Computed values

Q: What does PBE give for Mg$_{2}$ZrTiO$_{6}$ (I4mm) (at 5 GPa)?
A: The enthalpy with the P4/mmm phase taken as zero is -252.1 meV/atom.